Simulation summary

An Y_{Ba} center in BaCoSi2 (space group No. 59) (substituted fraction x = 1/8) was studied in PET-MAD-S 1.6 (machine-learned potential), where its substitutional energy equals -0.01 eV.